Simulation summary

Formula, Space group, System, Method, Remark, Result
zinc blende indium monoarsenide, F4̄3m, "substitutional magnesium impurity at the indium site, each chemical potential set to the energy per atom of the pure element", rev-vdW-DF2 with HSE06 band edges, not checked against measurements, E_form (E_F at midgap) -0.12 eV; lowest-formation-energy charge state at midgap -1 e
HfZrO4, Cmmm, "Al on Hf's site, with the pure elements as reservoirs", DFT-HSE06, a hybrid suits this metal reservoir poorly; not checked against measurements, E_form (E_F at midgap) 3.31 eV; lowest-formation-energy charge state at midgap -1 e; formation energy at the VBM for charge state -1 5.97 eV
ordered Sc₀.₁₂₅Al₀.₈₇₅N, Cm, "substitutional zirconium impurity at the aluminum site, chemically ordered alloy, 2a site, 4 N neighbors, mean bond length 1.91 Å, elemental reservoirs", rev-vdW-DF2 with HSE06 band edges, not checked against measurements, E_form (E_F at midgap) 0.41 eV; lowest-formation-energy charge state at midgap 1 e
trigonal lithium metaniobate, -, "substitutional zinc impurity at the lithium site, each chemical potential set to the energy per atom of the pure element", rev-vdW-DF2 with HSE06 band edges, not checked against measurements, E_form (E_F at midgap) 1.12 eV; lowest-formation-energy charge state at midgap 1 e
monoclinic ZrO2, P21/c, "interstitial Ag, with the pure elements as reservoirs", DFT-HSE06, a lower state may be missing; not checked against measurements, E_form (E_F at midgap) 3.97 eV; lowest-formation-energy charge state at midgap 1 e; formation energy at the VBM for charge state +3 -1.56 eV; formation energy at the VBM for charge state +2 -0.27 eV; formation energy at the VBM for charge state +1 1.33 eV; formation energy at the VBM for charge state -1 10.62 eV
α-GeTe, R3m, "Zr on Ge's site, with the pure elements as reservoirs", rev-vdW-DF2 with HSE06 band edges, not checked against measurements, E_form (E_F at midgap) -0.56 eV; lowest-formation-energy charge state at midgap 2 e
alpha-tin(II) oxide, -, "substitutional arsenic impurity at the tin site, each chemical potential set to the energy per atom of the pure element", DFT-HSE06, an unsure finite-size correction; not checked against measurements, E_form (E_F at midgap) 1.53 eV; lowest-formation-energy charge state at midgap 1 e; formation energy at the VBM for charge state +1 1.36 eV
rutile tin(IV) oxide, -, "substitutional molybdenum impurity at the tin site, each chemical potential set to the energy per atom of the pure element", DFT-HSE06, a hybrid suits this metal reservoir poorly; not checked against measurements, E_form (E_F at midgap) -1.54 eV; lowest-formation-energy charge state at midgap 1 e; formation energy at the VBM for charge state +2 -4.13 eV; formation energy at the VBM for charge state +1 -2.97 eV; formation energy at the VBM for charge state 0 -0.28 eV
sinoite (disilicon dinitride oxide), -, "substitutional fluorine impurity at the oxygen site, each chemical potential set to the energy per atom of the pure element", DFT-HSE06, not checked against measurements, E_form (E_F at midgap) 1.85 eV; lowest-formation-energy charge state at midgap 1 e; formation energy at the VBM for charge state +1 -1.45 eV; formation energy at the VBM for charge state -1 6.31 eV
cubic perovskite strontium titanium trioxide, -, "hydrogen interstitial, each chemical potential set to the energy per atom of the pure element", DFT-HSE06, a lower state may be missing; not checked against measurements, E_form (E_F at midgap) -0.51 eV; lowest-formation-energy charge state at midgap 1 e; formation energy at the VBM for charge state +1 -2.17 eV
zinc blende Ge₀.₅Si₀.₅, -, "substitutional iodine impurity at the germanium site, each chemical potential set to the energy per atom of the pure element", DFT-HSE06, not checked against measurements, E_form (E_F at midgap) 4.14 eV; lowest-formation-energy charge state at midgap 1 e; formation energy at the VBM for charge state +2 3.25 eV; formation energy at the VBM for charge state +1 3.60 eV; formation energy at the VBM for charge state 0 4.49 eV; formation energy at the VBM for charge state -1 5.51 eV
tetragonal barium metatitanate, P4mm, "substitutional gallium impurity at the barium site, each chemical potential set to the energy per atom of the pure element", DFT-HSE06, the perfect host is probably unstable at 0 K; not checked against measurements, E_form (E_F at midgap) 3.78 eV; lowest-formation-energy charge state at midgap 1 e; formation energy at the VBM for charge state +1 2.09 eV; formation energy at the VBM for charge state -1 7.89 eV